First-principles data

Formula  System  Functional  Remark  Interfacial Hf–Ti contact density (Hf in the film, Ti in the electrode) [per nm²]  Shortest Hf(film)–Ti(electrode) distance [Å]  Interatomic distance averaged over Hf(film)···Ti(electrode) contacts [Å]
polar Pca2_1 Hf₀.₅Zr₀.₅O₂(001) slab between two TiN(110) electrodes held at the same potential  8 cation planes thick, ordered alloy, rock-salt TiN strained to fit the film, abrupt single-domain model, polarization counted from cubic fluorite, at the interface that the polarization points toward  r²SCAN+rVV10  not checked against measurements; the film reconstructed here  13.9  2.94  3.24